{"formula": "hydroxylated anatase TiO2(001), with 4.7 terminal OH per nm²", "case": "surface Ti atom (bonded to 5 O and H; 1.7 Å below the adsorbate-free surface's top heavy atom) beside intact adsorbed SiH2Cl2, coverage 0.78 per nm²", "xc": "HSE06 ΔSCF on r²SCAN+rVV10 geometries", "remark": "its lab check passed, but had no case like this; the real surface's full reconstruction is left out; partly dissociated, with a bond stretched by over 18%; its calibration, in a metal, may not carry over; less sure for a transition metal in a compound", "E_B(Ti 2p3/2) (adsorbate-free surface E_vac = 0, calibrated to one experimental line) [eV]": 463.87}
{"formula": "clean TiN(100) slab", "case": "surface Ti atom (bonded to 5 N, and to S of the adsorbate; level with the adsorbate-free surface's top heavy atom; one of 2 alike) beside the adsorbed product of the step H2S → SH* + H* (H2S dissociates at a bond to H), coverage 0.86 × 10¹⁴ cm⁻²", "xc": "RPBE ΔSCF on r²SCAN+rVV10 geometries", "remark": "its lab check passed, but had no case like this; its calibration, in a metal, may not carry over; the product may have lower forms", "BE(Ti 2p3/2) relative to the Fermi edge with single-line experimental calibration [eV]": 455.00}
{"formula": "TiN(111)/orthorhombic Hf0.5Zr0.5O2/TiN(111) stack with 5.6 additional O atoms per nm²", "case": "Ti atom (bonded to 4 N at 2.08 to 2.12 Å and 2 O at 2.17 to 2.41 Å; bonded to the added N; in the electrode's outer plane that the polarization points away from) at N on O's site (1.3 Å outside the electrode's outer plane that the polarization points away from) in a stack", "xc": "PBEsol ΔSCF on r²SCAN geometries", "remark": "atoms' shifts narrowly missed their lab check; one small model of the interface; the oxide has a head-to-head domain wall", "Ti 2p3/2 XPS peak position in binding energy (E_F = 0, calibrated to one measured peak) [eV]": 455.49, "Ti 2p XPS peak shift on the binding-energy scale, measured from the mean position inside the defect-free electrode [eV]": -0.10, "Ti 2p ΔBE (initial-state part, ref. mean BE inside the electrode without the defect) [eV]": 0.05, "total minus initial-state Ti 2p core-level shift, both measured from the mean line inside the electrode in the defect-free model [eV]": -0.15}
{"formula": "bare C54-TiSi2(001)", "case": "surface Ti atom (bonded to 7 Si, and to N of the adsorbate; 0.2 Å above the adsorbate-free surface's top heavy atom) beside reacted HfCp(NMe2)3 (split into C6H18HfN3 (on Si and Ti) and C5H5 (on Ti)), coverage 0.64 per nm²", "xc": "r²SCAN ΔSCF on r²SCAN+rVV10 geometries", "remark": "its lab check passed, but had no case like this; the thin slab distorts; the surface is metastable, as it has a lower form; its calibration, in a metal, may not carry over; other products may be lower", "BE(Ti 2p3/2) relative to the Fermi edge with single-line experimental calibration [eV]": 454.06}
{"formula": "clean NiSi(010) (Pnma setting, b the shortest axis)", "case": "Ti atom (in Br3Ti; bonded to 3 Br, and to 3 Ni and Si of the surface) of reacted TiBr4 (split into Br3Ti (on Ni and Si) and Br (on Si)), coverage 0.89 × 10¹⁴ cm⁻²", "xc": "PBEsol ΔSCF on r²SCAN+rVV10 geometries", "remark": "its lab check passed, but had no case like this; the thin slab distorts; the surface is metastable, as it has a lower form; its calibration, in a metal, may not carry over; other products may be lower; less sure for a transition metal in a compound", "BE(Ti 2p3/2) relative to the Fermi edge with single-line experimental calibration [eV]": 454.76}